DFT results

Task: estimate the PBEsol result for the band of the Si-O stretch of OH bonded to Si and Y (one mode per cell) at the reacting site after the step Y-O-H* + HfCl4 → Y-O-HfCl3* + HCl (earlier: YCp3 binds at O-H and loses Cp as CpH, then H2O replaces the grafted group's Cp with OH, releasing CpH (twice)) on (101) surface of α-cristobalite SiO2 with 4.9 Q³ silanols/nm² (slab model with a cell area of 1.6 nm²) (remark: not checked against measurements; another conformer than in r2SCAN+rVV10; one OH had gained or lost an atom beforehand, which the equation doesn't show; the product may have lower forms; rough, from few k-points).
Answer: IR band intensity per simulation cell (sum over both field directions parallel to the surface) 51 km/mol

Q: What does r2SCAN+rVV10 give for the band of the Si-Si stretch of SiH3 bonded to Si (mixed with the motion of the slab's own bonds; 2 modes per cell) at the reacting site after the step Si2H6(g) → SiH3* + SiH3* (at two neighbouring top atoms (bare Si and bare Si)) on Si(111) covered with hydrogen except at the reacting site (slab model with a cell area of 1.2 nm²) (remark: not checked against measurements; the product may have lower forms)?
A: The IR band intensity per simulation cell (electric field along the surface normal) is 0.0 km/mol.

Task: estimate the r2SCAN+rVV10 result for the band of the twist of NH2 bonded to Hf and Si (mixed with the rock of NH2 bonded to Hf and Si; one mode per cell) at the reacting site after the step N-Hf(NH2)(NEtMe)2* + NH3 → N-Hf(NH2)2(NEtMe)* + HNEtMe (earlier: Hf(NEtMe)4 binds at N-H and loses NEtMe as HNEtMe, then NH3 replaces the grafted group's NEtMe with NH2, releasing HNEtMe) on β-Si3N4(0001) with 6.0 NH2 and 6.0 NH per nm² (1.5 nm² cell) (remark: not checked against measurements; the product may have lower forms).
Answer: IR band intensity per simulation cell (electric field along the surface normal) 0.1 km/mol